First-principles data

Pb$_{2}$Cd$_{2}$SnSe$_{5}$ [R3m] by r²SCAN => electron effective mass 0.17 m₀
GeSi7C8 [P3m1] by PBEsol => electron effective mass 0.34 m₀
wurtzite ZnSe [P6$_{3}$mc], +3% biaxial strain in the (0001) plane by GLLB-SC => electron effective mass 0.11 m₀; vs expt.: unstrained ZnSe (cubic, F-43m): electron mass = 0.17 m_e
Sc$_{3}$In$_{2}$GaN$_{6}$ [C2/m] by PBE => electron effective mass 0.24 m₀